1. wurtzite GaN with Zn on 25% of the cation sites and Ge on 25% of the cation sites, stress-free, one quasi-random Ga24Zn12Ge12N48 cell, uniform polarization reversal through the layered hexagonal structure: DFT (LDA) (remark: the same calculation in r2SCAN+rVV10 missed its lab check; real films switch at far lower fields) intrinsic coercive field from the path's steepest slope (forward) 40.5 MV/cm, intrinsic coercive field from the path's steepest slope (backward) 38.7 MV/cm
2. polar orthorhombic (Pca21) Hf0.5Zr0.5O2 with N on 3.12% of the anion sites and compensating vacancies on 1.56% of the O sites, (001) film at -2% biaxial strain, one quasi-random Hf16Zr16O61N2 cell, uniform polarization reversal through the tetragonal structure: DFT-r2SCAN (remark: the same calculation in r2SCAN+rVV10 missed its lab check; real films switch at far lower fields) intrinsic coercive field from the path's steepest slope (forward) 13.2 MV/cm, intrinsic coercive field from the path's steepest slope (backward) 10.0 MV/cm
3. polar orthorhombic (Pca21) HfO2 with Y on 6.25% of the cation sites and compensating vacancies on 1.56% of the O sites, (001) film at +1% biaxial strain, one quasi-random Hf30Y2O63 cell, uniform polarization reversal with oxygen crossing the cation planes, through Pbcm: DFT-r2SCAN (remark: the same calculation in r2SCAN+rVV10 missed its lab check; real films switch at far lower fields) intrinsic coercive field from the path's steepest slope (forward) 19.0 MV/cm, intrinsic coercive field from the path's steepest slope (backward) 18.8 MV/cm
4. wurtzite GaN with Mg on 12.5% of the cation sites and Sn on 12.5% of the cation sites, stress-free, one quasi-random Ga36Mg6Sn6N48 cell, uniform polarization reversal through the layered hexagonal structure: DFT (LDA) (remark: the same calculation in r2SCAN+rVV10 missed its lab check; real films switch at far lower fields) intrinsic coercive field from the path's steepest slope (forward) 32.7 MV/cm, intrinsic coercive field from the path's steepest slope (backward) 32.8 MV/cm
5. La- and Ta-codoped o-ZrO2 (Pca2₁), La at 6.25% and Ta at 6.25% of the cation sublattice, biaxially strained (0%) (001) film, single Zr28La2Ta2O64 SQS, coherent polarization reversal by exchange of the polar and nonpolar spacer layers: DFT (LDA) (remark: the same calculation in r2SCAN+rVV10 missed its lab check; real films switch at far lower fields) intrinsic coercive field from the path's steepest slope (forward) 7.2 MV/cm, intrinsic coercive field from the path's steepest slope (backward) 7.8 MV/cm
6. wurtzite Al0.75Sc0.25N with 2.08% Mg and 2.08% Zr on the cation sublattice, zero stress, single Al34Sc12ZrMgN48 SQS, homogeneous polarization switching via the nonpolar h-BN-like phase: DFT-PBEsol (remark: the same calculation in r2SCAN+rVV10 missed its lab check; real films switch at far lower fields) intrinsic coercive field from the path's steepest slope (forward) 12.2 MV/cm, intrinsic coercive field from the path's steepest slope (backward) 11.4 MV/cm
7. polar orthorhombic HfO2 (No. 29) with La on 12.5% of cation sites, filling adjacent cation planes perpendicular to the b axis one after another, and compensating vacancies on 3.12% of O sites, crossing pathway (O through the cation planes, via Pbcm), uniform ferroelectric switching in a Hf28La4O62 supercell at zero stress: DFT-r2SCAN (remark: the same calculation in r2SCAN+rVV10 missed its lab check; includes an atom's hop to another site; real films switch at far lower fields) intrinsic coercive field from the path's steepest slope (forward) 19.1 MV/cm, intrinsic coercive field from the path's steepest slope (backward) 16.3 MV/cm
8. Ba- and Ta-codoped o-HfO2 (Pca2₁), Ba at 3.12% and Ta at 6.25% of the cation sublattice, zero stress, single Hf29Ta2BaO64 SQS, homogeneous polarization switching via Pbcm, O ions crossing the cation planes: DFT-r2SCAN (remark: the same calculation in r2SCAN+rVV10 missed its lab check; real films switch at far lower fields) intrinsic coercive field from the path's steepest slope (forward) 18.0 MV/cm, intrinsic coercive field from the path's steepest slope (backward) 19.3 MV/cm
9. wurtzite AlN with 12.5% Be and 12.5% Sn on the cation sublattice, zero stress, single Al36Be6Sn6N48 SQS, homogeneous polarization switching via the nonpolar h-BN-like phase: DFT-PBEsol (remark: the same calculation in r2SCAN+rVV10 missed its lab check; real films switch at far lower fields) intrinsic coercive field from the path's steepest slope (forward) 24.9 MV/cm, intrinsic coercive field from the path's steepest slope (backward) 24.9 MV/cm
10. Zn- and W-codoped o-Hf0.5Zr0.5O2 (Pca2₁), Zn at 3.12% and W at 3.12% of the cation sublattice, σ = 0, Hf15Zr15ZnWO64 SQS (one configuration), homogeneous P reversal through P4_2/nmc: r2SCAN+rVV10 (remark: this method missed its lab check; the tetragonal structure is no minimum here, so the path may pass by others; real films switch at far lower fields) intrinsic coercive field from the path's steepest slope (forward) 12.8 MV/cm, intrinsic coercive field from the path's steepest slope (backward) 12.5 MV/cm
11. polar orthorhombic (Pca21) ZrO2 with uncompensated vacancies on 3.12% of the O sites, (111) film at 0% biaxial strain, Zr32O62 cell, uniform polarization reversal with oxygen crossing the cation planes, through Pbcm: DFT-PBEsol (remark: the same calculation in r2SCAN+rVV10 missed its lab check; real films switch at far lower fields) intrinsic coercive field from the path's steepest slope (forward) 13.7 MV/cm, intrinsic coercive field from the path's steepest slope (backward) 13.5 MV/cm
12. polar Pca2₁ phase of HfO2 with 12.5 cat.% Y and compensating vacancies on 3.12% of O sites, (001) film, 0% biaxial strain, Hf28Y4O62 SQS cell, homogeneous polarization switching via the tetragonal phase: DFT-PBEsol (remark: the same calculation in r2SCAN+rVV10 missed its lab check; the tetragonal structure is distorted; real films switch at far lower fields) intrinsic coercive field from the path's steepest slope (forward) 10.1 MV/cm, intrinsic coercive field from the path's steepest slope (backward) 8.7 MV/cm
13. Sr- and W-codoped o-HfO2 (Pca2₁), Sr at 6.25% and W at 6.25% of the cation sublattice, zero stress, single Hf28Sr2W2O64 SQS, homogeneous polarization switching via Pbcm, O ions crossing the cation planes: r2SCAN+rVV10 (remark: this method missed its lab check; real films switch at far lower fields) intrinsic coercive field from the path's steepest slope (forward) 17.5 MV/cm, intrinsic coercive field from the path's steepest slope (backward) 17.1 MV/cm
14. polar Pca2₁ phase of HfO2 with 6.25 cat.% Sc and compensating vacancies on 1.56% of O sites, biaxially strained (-3%) (111) film, single Hf30Sc2O63 SQS, coherent polarization reversal by exchange of the polar and nonpolar spacer layers: r2SCAN+rVV10 (remark: this method missed its lab check; real films switch at far lower fields) intrinsic coercive field from the path's steepest slope (forward) 12.0 MV/cm, intrinsic coercive field from the path's steepest slope (backward) 10.7 MV/cm
15. wurtzite Al0.67Sc0.33N with Zn on 2.08% of the cation sites and Si on 2.08% of the cation sites, stress-free, one quasi-random Al30Sc16SiZnN48 cell, uniform polarization reversal through the layered hexagonal structure: r2SCAN+rVV10 (remark: this method missed its lab check; real films switch at far lower fields) intrinsic coercive field from the path's steepest slope (forward) 12.6 MV/cm, intrinsic coercive field from the path's steepest slope (backward) 11.9 MV/cm
16. Ti-doped polar orthorhombic HfO2 (Pca2₁) with Ti on 12.5% of cation sites, biaxially strained (0%) (001) film, single Hf28Ti4O64 SQS, coherent polarization reversal by exchange of the polar and nonpolar spacer layers: DFT-PBEsol (remark: the same calculation in r2SCAN+rVV10 missed its lab check; real films switch at far lower fields) intrinsic coercive field from the path's steepest slope (forward) 21.6 MV/cm, intrinsic coercive field from the path's steepest slope (backward) 21.9 MV/cm
17. wurtzite Al0.75Sc0.25N with charge-compensating vacancies on 2.08% of cation sites and 2.08% of N sites, zero stress, single Al35Sc12N47 SQS, homogeneous polarization switching via the nonpolar h-BN-like phase: DFT (LDA) (remark: the same calculation in r2SCAN+rVV10 missed its lab check; real films switch at far lower fields) intrinsic coercive field from the path's steepest slope (forward) 9.6 MV/cm, intrinsic coercive field from the path's steepest slope (backward) 10.8 MV/cm
18. polar Pca2₁ phase of ZrO2 with 6.25 cat.% Nd and compensating vacancies on 1.56% of O sites, (111)-oriented film at +2% epitaxial strain, biaxial, one Zr30Nd2O63 special quasirandom structure, uniform switching through the Pbcm phase, oxygen ions passing through the cation planes: DFT-PBEsol (remark: the same calculation in r2SCAN+rVV10 missed its lab check; real films switch at far lower fields) intrinsic coercive field from the path's steepest slope (forward) 16.5 MV/cm, intrinsic coercive field from the path's steepest slope (backward) 15.3 MV/cm
19. polar Pca2₁ phase of Hf0.5Zr0.5O2 with 12.5 cat.% Y and compensating vacancies on 3.12% of O sites, (001)-oriented film at 0% epitaxial strain, biaxial, one Hf14Zr14Y4O62 special quasirandom structure, uniform switching through the Pbcm phase, oxygen ions passing through the cation planes: r2SCAN+rVV10 (remark: this method missed its lab check; real films switch at far lower fields) intrinsic coercive field from the path's steepest slope (forward) 20.6 MV/cm, intrinsic coercive field from the path's steepest slope (backward) 29.9 MV/cm
20. polar Pca2₁ phase of HfO2 with 6.25 cat.% Er and compensating vacancies on 1.56% of O sites, (111) film, -2% biaxial strain, Hf30Er2O63 SQS cell, homogeneous polarization switching via the tetragonal phase: DFT-PBEsol (remark: the same calculation in r2SCAN+rVV10 missed its lab check; real films switch at far lower fields) intrinsic coercive field from the path's steepest slope (forward) 11.9 MV/cm, intrinsic coercive field from the path's steepest slope (backward) 10.7 MV/cm
21. cation–anion codoped Pca2₁ Hf0.5Zr0.5O2 (Y on 6.25% of cation sites, H on 3.12% of anion sites), σ = 0, Hf15Zr15Y2O62H2 SQS (one configuration), homogeneous P reversal through P4_2/nmc: r2SCAN+rVV10 (remark: this method missed its lab check; real films switch at far lower fields) intrinsic coercive field from the path's steepest slope (forward) 11.6 MV/cm, intrinsic coercive field from the path's steepest slope (backward) 10.5 MV/cm
22. wurtzite Al0.67Sc0.33N with Ca on 8.33% of the cation sites and Si on 8.33% of the cation sites, stress-free, one quasi-random Al24Sc16Si4Ca4N48 cell, uniform polarization reversal through the layered hexagonal structure: DFT-PBEsol (remark: the same calculation in r2SCAN+rVV10 missed its lab check; real films switch at far lower fields) intrinsic coercive field from the path's steepest slope (forward) 11.2 MV/cm, intrinsic coercive field from the path's steepest slope (backward) 10.2 MV/cm
23. polar Pca2₁ phase of HfO2 with 6.25 cat.% Ca and compensating vacancies on 3.12% of O sites, (001)-oriented film at 0% epitaxial strain, biaxial, one Hf30Ca2O62 special quasirandom structure, uniform switching through the Pbcm phase, oxygen ions passing through the cation planes: DFT-PBEsol (remark: the same calculation in r2SCAN+rVV10 missed its lab check; real films switch at far lower fields) intrinsic coercive field from the path's steepest slope (forward) 19.5 MV/cm, intrinsic coercive field from the path's steepest slope (backward) 19.5 MV/cm
24. polar orthorhombic (Pca21) Hf0.5Zr0.5O2 with Al on 6.25% of the cation sites and W on 3.12% of the cation sites, stress-free, one quasi-random Zr15Hf14Al2WO64 cell, uniform polarization reversal through the tetragonal structure: DFT (LDA) (remark: the same calculation in r2SCAN+rVV10 missed its lab check; the tetragonal structure is distorted; real films switch at far lower fields) intrinsic coercive field from the path's steepest slope (forward) 8.6 MV/cm, intrinsic coercive field from the path's steepest slope (backward) 10.4 MV/cm